Task: estimate the r²SCAN with HSE06 band edges result for Liᵢ in normal spinel MgAl₂O₄ (using elemental reference phases for the atomic chemical potentials) (remark: a lower state may be missing; not checked against measurements).
Answer: formation energy with Fermi level in mid gap 0.36 eV and most stable charge with Fermi level in mid gap 1 e

Q: What does LAK on r²SCAN geometries give for an O atom (bonded to 1 In and 3 Ga; 2.69 Å from the defect) at an O vacancy holding one H (charge +1; as H on metal; the missing O was bonded to 3 Ga; nearest metals Ga at 1.9 Å, Ga at 2.3 Å, Ga at 2.7 Å, Ga at 2.9 Å and Ga at 2.9 Å) in amorphous InGaO_x (In/Ga = 1/2) (remark: such values missed their lab check; a learned potential made the glass)?
A: The quadrupole coupling C_Q of ¹⁷O is 3.49 MHz.